{"compound": "BS2", "space_group": "Cm", "method": "r2SCANh", "magnetic moment [μ_B/atom]": 0.0}
{"compound": "TiOF", "space_group": "P21/c", "system": "without spin polarization", "method": "r2SCAN+rVV10", "formation enthalpy [eV atom⁻¹]": -3.4}
{"compound": "Li2PtAl", "space_group": "F-43m", "method": "DFT (r2SCAN)", "phonon-limited resistivity at 300 K along the most conductive direction (r2SCAN) [uOhm cm]": 7.23, "ρ_max/ρ_min over crystal directions in r2SCAN": 1, "phonon-limited resistivity at 77 K from the Ziman formula (r2SCAN) [uOhm cm]": 1.03, "r2SCAN phonon-limited TCR at 300 K [% per K]": 0.39, "Drude relaxation time at 300 K (r2SCAN) [fs]": 11.8, "unscreened plasma frequency ω_p from the r²SCAN functional [eV]": 7.56}
{"compound": "arsenopyrite-type OsAsS", "method": "DFT (r2SCAN)", "theoretical density [g/cm3]": 10.03, "formation energy ΔE_cp relative to the most competing phases [meV/atom]": -50, "cohesion energy [eV atom⁻¹]": 5.09, "experiment": "density = 10.07 g/cm³ (arsenopyrite type, 298 K, X-ray density)"}
{"compound": "HgTiO3", "space_group": "R3c", "method": "r2SCAN+D4", "total (electronic + ionic) dielectric constant": 78}
{"compound": "LiBO2", "space_group": "Pna21", "method": "DFT (r2SCAN)", "formation enthalpy [eV atom⁻¹]": -2.6, "experiment": "LiBO2 (P21/c): formation enthalpy = -1032.2 kJ/mol (298.15 K)"}
{"compound": "NaLiBr2", "space_group": "Pmc21", "method": "DFT (r2SCAN)", "formation enthalpy [eV atom⁻¹]": -1.7}
{"compound": "TlSeH", "space_group": "Pbcm", "method": "DFT (r2SCAN)", "theoretical density [g/cm3]": 6.34, "cohesion energy [eV atom⁻¹]": 2.56}
{"compound": "BaMn2P2", "space_group": "I4/mmm", "method": "DFT (r2SCAN)", "computed band gap [eV]": 0.5}
{"compound": "MgPd2Zn", "space_group": "P4/mmm", "method": "DFT (PBEsol)", "computed band gap [eV]": 0.0}
{"compound": "Li2In4S5", "space_group": "P-3m1", "method": "r2SCAN+rVV10", "magnetic moment [μ_B/atom]": 0.0}
{"compound": "RbLuO2", "space_group": "R-3m", "method": "DFT (r2SCAN)", "formation enthalpy [eV atom⁻¹]": -2.9}
{"compound": "Re2C", "space_group": "P63/mmc", "method": "DFT (PBEsol)", "spin polarization of the current (negative for minority spin) [%]": 0.0, "plasma frequency ratio (largest/intermediate)": 1.6}
{"compound": "LiSCN", "space_group": "Cmcm", "method": "r2SCAN+rVV10", "magnetic moment [μ_B/atom]": 0.0}
{"compound": "Li2HgCd", "space_group": "F-43m", "method": "anisotropic Eliashberg theory in PBEsol", "T_c (aniso. Eliashberg) [K]": 0.7}
{"compound": "Mg2Pt2B", "space_group": "P4/mbm", "system": "wavelength: 633, thickness: 10", "method": "PBEsol, for the best-conducting or the mean polarisation", "lowest plasmon energy ħω_p (highest-conductivity or averaged polarization) [eV]": 12.83}
{"compound": "Bi2Ge3Te6", "space_group": "R3m", "method": "r2SCAN+D4", "energy width of the hyperbolic regime [eV]": 0.00, "chroma √(a*² + b*²)": 4, "perceptual lightness L*": 86, "redness (a*)": 0.00, "CIELAB b*": -4, "plasmonic FOM (−Re ε/Im ε) at 633 nm": 0.00}
{"compound": "NaCuCO3", "space_group": "Pnma", "method": "r2SCAN+rVV10", "formation enthalpy [eV atom⁻¹]": -1.4}
{"compound": "BeGeAs2", "space_group": "I-42d", "method": "hybrid DFT (HSE06)", "computed band gap [eV]": 1.3}
{"compound": "KBi(IO3)4", "space_group": "Pnc2", "method": "r2SCAN, of the electrons alone, at long wavelengths", "birefringence": 0.041, "real part of the refractive index": 2.103}
{"compound": "FeRh3", "space_group": "Pm-3m", "method": "DFT (r2SCAN)", "theoretical density [g/cm3]": 11.23, "formation energy ΔE_cp relative to the most competing phases [meV/atom]": 17, "Fermi-level density of states [per eV per atom]": 0.87}
{"compound": "Rb2OTe", "space_group": "P321", "method": "r2SCAN with independent particles and HSE06's gap, where absorption reaches 1 per μm", "remark": "by direct transitions alone, 0.06 eV above the indirect gap", "absorption onset (α = 1 μm⁻¹) [eV]": 3.23}
{"compound": "BaAgBr3", "space_group": "Cmcm", "method": "r2SCAN+rVV10", "formation enthalpy [eV atom⁻¹]": -1.7}
{"compound": "PdCdAs", "space_group": "F-43m", "method": "r2SCAN+rVV10", "fraction of incident solar radiation absorbed by a flat surface [%]": 45, "plasmonic FOM (−Re ε/Im ε) at 800 nm": 0.08}